Computed values

Crystal & Case & Theory & Remark & Result \\
\hline
InGaZnO$_{4}$ quenched into the amorphous state at 270 K ps⁻¹ & O atom (bonded to 1 In and 2 Ga; to 2 In and 1 Ga without the defect; 2.38 Å from the defect) at an O vacancy (charge +2; the missing O was bonded to 1 In and 2 Ga; nearest metals Ga at 1.6 Å, Ga at 2.1 Å, In at 2.3 Å, In at 3.3 Å and Zn at 3.6 Å) & HSE06 on r2SCAN geometries & such values missed their lab check; a learned potential made the glass; includes a lasting rearrangement of the glass & quadrupole coupling C_Q of ¹⁷O 4.35 MHz \\
a-In–Ga–Zn–O with cation ratio In:Ga:Zn = 10:1:1 & O atom (bonded to 3 In and 1 Zn at 1.95 to 2.38 Å), melt-quench model no. 4, without defects & r²SCAN & such values missed their lab check; a learned potential made the glass & quadrupole coupling C_Q of ¹⁷O 2.47 MHz; field-gradient asymmetry η 0.55 \\
amorphous InZnO_x (In/Zn = 1/3) & O atom (of a hydroxyl; neighbours Zn at 1.97 Å (which has 4 O), Zn at 2.07 Å (4 O), Zn at 2.15 Å (4 O); H at 1.006 Å; 1.01 Å from the defect) at interstitial H (charge +1; as a hydroxyl; nearest metals Zn at 2.4 Å, Zn at 2.5 Å, Zn at 2.6 Å, In at 2.7 Å and Zn at 2.8 Å) & r²SCAN & such values missed their lab check; a learned potential made the glass; includes a lasting rearrangement of the glass & quadrupole coupling C_Q of ¹⁷O -4.21 MHz; field-gradient asymmetry η 0.38 \\
a-In–Ga–Zn–O with cation ratio In:Ga:Zn = 2:3:1 & O atom (bonded to 3 Ga at 1.85 to 1.93 Å), melt-quench model no. 2, without defects & r²SCAN & such values missed their lab check; a learned potential made the glass & quadrupole coupling C_Q of ¹⁷O 4.77 MHz; field-gradient asymmetry η 0.68 \\